Computed values

a 2-atom Pt cluster on bare NiAl(110) (lowest heaped or upright form) was studied in r2SCAN+rVV10, where its shortest Pt-Pt distance within the cluster equals 2.34 Å, its shortest distance to a surface Ni atom equals 2.39 Å, its net Bader charge on the cluster equals -1.49 e, its net Hirshfeld spin moment on the cluster equals 0.0 μB and its adhesion energy against the free cluster frozen in this shape (positive if bound) equals 4.69 eV.